Computed values

Task: estimate the r²SCAN+rVV10 result for a surface F atom (bonded to Ti; level with the surface's top heavy atom; one of 6 alike) of fluorinated (110) face of rutile-phase TiO₂ carrying 5.2 terminal and 5.2 bridging fluorine atoms per square nanometer (remark: one of several forms of this termination; the surface is metastable, as it has a lower form).
Answer: d_F-Ti 1.76 Å

Q: What does r²SCAN-D4//ωB97X-D3(BJ) give for the gas-phase dissociative ionization e⁻ + Ru(O2CH)2 → Ru(O2CH) + O2CH⁺ (rearranged) + 2 e⁻ (remark: not checked against measurements)?
A: The thermochemical threshold at 0 K is 12.25 eV.

Q: What does DD-PBE0 on HSE06 geometries give for a S substitutional on O (S_{O}) in low quartz (SiO₂) (charge +1, spin 1/2, about C1 symmetry, nucleus: S with 2 Si at 2.17 to 2.18 Å, part of the defect and with the most spin)?
A: The ³³S NQCC is -35.6 MHz and the N↑ − N↓ in the atom's Voronoi cell is 0.869 electrons.

Q: What does r²SCAN give for one impact of a neutral 5 eV Cl atom on fluorinated (1̄11) surface of monoclinic HfO₂ with 18.3 fluorine atoms per square nanometer (incident along the normal, on a line that passes 1.14 Å from F 1.0 Å above the top and 1.30 Å from Hf 0.5 Å below the top, slab at 0 K, at the moment of the greatest force on the projectile) (remark: not checked against measurements; one trajectory, not a mean)?
A: The PE vs. resting slab + distant projectile is 1.43 eV.